DFT-HSE06 run on monoclinic ZrO2 [P21/c], Mg on Zr's site next to Ta on Zr's site, charge -2, spin 1/2, about C1 symmetry, nucleus: O with 1 Ta at 2.02 Å and 2 Zr at 2.09 to 2.14 Å, 2.02 Å from the atom with the most spin finished: principal ¹⁷O hyperfine value (smallest in size) = -1.57 MHz, principal ¹⁷O hyperfine value (middle in size) = 5.60 MHz, principal ¹⁷O hyperfine value (largest in size) = 7.57 MHz, core-polarization part of the isotropic ¹⁷O hyperfine coupling = 0.18 MHz
DFT-HSE06 run on monoclinic HfO2 [P21/c], Sr on Hf's site next to Ti on Hf's site, charge -1, spin 1/2, about C1 symmetry, nucleus: O with 1 O at 2.12 Å and 3 Hf at 2.13 to 2.20 Å, with the most spin (remark: this charge is never the stable one) finished: principal ¹⁷O hyperfine value (smallest in size) = 22.9 MHz, principal ¹⁷O hyperfine value (middle in size) = 24.0 MHz, principal ¹⁷O hyperfine value (largest in size) = -264 MHz, core-polarization part of the isotropic ¹⁷O hyperfine coupling = 82.2 MHz
DFT-HSE06 run on O4SiZr [I41/amd, no. 141], V_Zr–P_Si center, charge 0, spin 1/2, about C1 symmetry, nucleus: O with 1 Si at 1.61 Å and 2 Zr at 2.15 to 2.28 Å, 2.75 Å from the atom with the most spin (remark: this charge is never the stable one) finished: principal ¹⁷O hyperfine value (smallest in size) = 2.68 MHz, principal ¹⁷O hyperfine value (middle in size) = 2.84 MHz, principal ¹⁷O hyperfine value (largest in size) = -9.56 MHz, core-polarization part of the isotropic ¹⁷O hyperfine coupling = 3.17 MHz
DFT-HSE06 run on cubic Y2O3 [Ia-3], Ge on Y's site next to Si on Y's site, charge +1, spin 1/2, on the Y site with 6 O at a mean 2.28 Å and the Y site with 6 O at a mean 2.28 Å, about C1 symmetry, nucleus: O with 1 Ge at 1.89 Å and 3 Y at 2.37 to 2.47 Å, 1.89 Å from the atom with the most spin (remark: this charge is never the stable one) finished: principal ¹⁷O hyperfine value (smallest in size) = -46.9 MHz, principal ¹⁷O hyperfine value (middle in size) = -47.0 MHz, principal ¹⁷O hyperfine value (largest in size) = -97.7 MHz, core-polarization part of the isotropic ¹⁷O hyperfine coupling = 13.2 MHz
DFT-HSE06 run on theta-Al2O3, N_O–Ga_Al center, charge 0, spin 1/2, on the Al site with 4 O at a mean 1.77 Å and the O site with 3 Al at a mean 1.79 Å, about C1 symmetry, nucleus: O with 3 Al at 1.75 to 1.88 Å, 2.72 Å from the atom with the most spin finished: principal ¹⁷O hyperfine value (smallest in size) = 0.38 MHz, principal ¹⁷O hyperfine value (middle in size) = 0.42 MHz, principal ¹⁷O hyperfine value (largest in size) = -7.94 MHz, core-polarization part of the isotropic ¹⁷O hyperfine coupling = 1.98 MHz
DFT-HSE06 run on rutile GeO2, Cd_Ge center, charge -1, spin 1/2, about D2h symmetry, nucleus: O with 3 Ge at 1.87 to 1.90 Å, 4.46 Å from the atom with the most spin, mean of 8 alike finished: principal ¹⁷O hyperfine value (smallest in size) = 0.59 MHz, principal ¹⁷O hyperfine value (middle in size) = 0.74 MHz, principal ¹⁷O hyperfine value (largest in size) = -6.02 MHz, core-polarization part of the isotropic ¹⁷O hyperfine coupling = 1.72 MHz
DFT-HSE06 run on HfO4Zr [Pc, no. 7], Ta_Hf–Al_Hf center, polar orthorhombic phase, Hf and Zr in alternate (001) planes, charge +1, spin 1/2, about C1 symmetry, nucleus: O with 2 Hf at 2.02 to 2.22 Å and 1 Zr at 2.15 Å, 2.68 Å from the atom with the most spin finished: principal ¹⁷O hyperfine value (smallest in size) = -1.78 MHz, principal ¹⁷O hyperfine value (middle in size) = -1.99 MHz, principal ¹⁷O hyperfine value (largest in size) = -30.1 MHz, core-polarization part of the isotropic ¹⁷O hyperfine coupling = 7.84 MHz
DFT-HSE06 run on low quartz (O2Si), Li_i–C_Si center, charge 0, spin 1/2, about C1 symmetry, nucleus: O with 1 C at 1.40 Å, 1 Si at 1.66 Å and 1 Li at 1.98 Å, 1.4 Å from the atom with the most spin finished: principal ¹⁷O hyperfine value (smallest in size) = -6.50 MHz, principal ¹⁷O hyperfine value (middle in size) = -7.03 MHz, principal ¹⁷O hyperfine value (largest in size) = -47.6 MHz, core-polarization part of the isotropic ¹⁷O hyperfine coupling = 9.27 MHz
DFT-HSE06 run on β-Ga2O3 [C2/m], Al on Ga's site next to Mg on Ga's site, charge +1, spin 1, on the Ga site with 6 O at a mean 2.00 Å and the Ga site with 6 O at a mean 2.00 Å, about C1 symmetry, nucleus: O with 2 Ga at 1.92 to 2.11 Å and 1 Mg at 2.14 Å, with the most spin finished: principal ¹⁷O hyperfine value (smallest in size) = 38.1 MHz, principal ¹⁷O hyperfine value (middle in size) = 39.1 MHz, principal ¹⁷O hyperfine value (largest in size) = -156 MHz, core-polarization part of the isotropic ¹⁷O hyperfine coupling = 55.3 MHz
DFT-HSE06 run on InGaZnO4 [P2/m], vacancy of O next to a vacancy of O, Ga and Zn ordered in rows, charge +1, spin 1/2, on the O site with 3 In and 1 Zn at a mean 2.12 Å and the O site with 3 In and 1 Zn at a mean 2.12 Å, about C2h symmetry, nucleus: O with 1 Zn at 1.98 Å and 3 In at 2.15 to 2.17 Å, 3.91 Å from the atom with the most spin, mean of 4 alike (remark: this charge is never the stable one) finished: principal ¹⁷O hyperfine value (smallest in size) = -7.92 MHz, principal ¹⁷O hyperfine value (middle in size) = -8.03 MHz, principal ¹⁷O hyperfine value (largest in size) = -13.0 MHz, core-polarization part of the isotropic ¹⁷O hyperfine coupling = 1.12 MHz
DFT-HSE06 run on rutile (O2Ti), Ru_Ti center, charge +3, spin 1/2, about Cs symmetry, nucleus: O with 1 Ru at 1.74 Å and 2 Ti at 2.19 to 2.20 Å, 1.74 Å from the atom with the most spin finished: principal ¹⁷O hyperfine value (smallest in size) = 2.59 MHz, principal ¹⁷O hyperfine value (middle in size) = -2.71 MHz, principal ¹⁷O hyperfine value (largest in size) = -3.72 MHz, core-polarization part of the isotropic ¹⁷O hyperfine coupling = 0.24 MHz
DFT-HSE06 run on A-La2O3, Cr_La center, charge -2, spin 5/2, about C1 symmetry, nucleus: O with 4 La at 2.33 to 2.65 Å, 2.89 Å from the atom with the most spin (remark: this charge is never the stable one; the ground state is unsure) finished: principal ¹⁷O hyperfine value (smallest in size) = -3.22 MHz, principal ¹⁷O hyperfine value (middle in size) = -3.32 MHz, principal ¹⁷O hyperfine value (largest in size) = -6.67 MHz, core-polarization part of the isotropic ¹⁷O hyperfine coupling = 0.72 MHz
DFT-HSE06 run on HfO4Si [I41/amd, no. 141], V_O–Si_Hf center, charge -1, spin 1/2, about C1 symmetry, nucleus: O with 1 Si at 1.60 Å and 1 Hf at 2.06 Å, 2.42 Å from the atom with the most spin finished: principal ¹⁷O hyperfine value (smallest in size) = -26.4 MHz, principal ¹⁷O hyperfine value (middle in size) = -26.5 MHz, principal ¹⁷O hyperfine value (largest in size) = -41.3 MHz, core-polarization part of the isotropic ¹⁷O hyperfine coupling = 3.29 MHz
DFT-HSE06 run on MgO, Pd_Mg center, charge 0, spin 1, about Oh symmetry, nucleus: O with 5 Mg at 2.04 to 2.11 Å and 1 Pd at 2.20 Å, 2.2 Å from the atom with the most spin, mean of 6 alike finished: principal ¹⁷O hyperfine value (smallest in size) = -21.6 MHz, principal ¹⁷O hyperfine value (middle in size) = -21.6 MHz, principal ¹⁷O hyperfine value (largest in size) = -49.5 MHz, core-polarization part of the isotropic ¹⁷O hyperfine coupling = 6.98 MHz
DFT-HSE06 run on OZn, Pt_Zn center, charge -1, spin 1/2, about Cs symmetry, nucleus: O with 3 Zn at 1.90 to 2.01 Å and 1 Pt at 2.04 Å, 2.04 Å from the atom with the most spin, mean of 2 alike finished: principal ¹⁷O hyperfine value (smallest in size) = 1.09 MHz, principal ¹⁷O hyperfine value (middle in size) = -1.30 MHz, principal ¹⁷O hyperfine value (largest in size) = -20.6 MHz, core-polarization part of the isotropic ¹⁷O hyperfine coupling = 3.79 MHz
DFT-HSE06 run on hexagonal BN, O_N–O_N center, at the measured lattice, charge +1, spin 1/2, about Cs symmetry, nucleus: O with 3 B at 1.45 to 1.56 Å, part of the defect, 1.56 Å from the atom with the most spin, mean of 2 alike finished: principal ¹⁷O hyperfine value (smallest in size) = -59.9 MHz, principal ¹⁷O hyperfine value (middle in size) = -60.3 MHz, principal ¹⁷O hyperfine value (largest in size) = -80.1 MHz, core-polarization part of the isotropic ¹⁷O hyperfine coupling = 3.52 MHz